Sr2SeH2 [P-3m1]
functional: r2SCAN
conduction-band effective mass: 0.58 m0

tetragonal gallium antimonide [No. 136]
functional: r2SCAN
volume per atom: 30.5 Å^3/atom

KYTe2 [P-3m1]
functional: TPSSh
calculated electronic band gap: 1.98 eV

orthorhombic ordered Sn0.25Si0.75 [No. 59], uniaxially strained by -1.5% along [010]
functional: GFN1-xTB (tight binding)
volume per atom: 24.0 Å^3/atom